- reaction Ru(C2H5)Cp(CO)2* → RuCp(CO)2* + C2H5* on Ru(0001) precovered with 10.1 O per nm², simulation cell of 1.59 nm² in the surface plane: rev-vdW-DF2 (remark: this method missed its lab check on clean surfaces' barriers; it binds differently on the clean surface) energy of the transition state less that on the clean surface, both relative to the gas 2.06 eV